Simulation summary

Compound, Symmetry, Case, Theory, Result
AlGaTe3, #9, H interstitial, DD-RSH-CAM, transition level above valence band (+1/-1) 0.87 eV; transition level below conduction band (+1/-1) 0.73 eV
Nb3TeICl6, #156, -, r2SCAN+rVV10, formation energy -1.41 eV/atom
Al2Sr5Sb6, #62, "Sn substitutional on Sb, site 4c at 0.5 0.25 0.91", r2SCAN+rVV10 with HSE06 band edges, transition level above valence band (0/-1) 0.28 eV; transition level below conduction band (0/-1) 1.01 eV
InTeO3Br, #14, -, r2SCAN+rVV10, volume 17.2 Å³/atom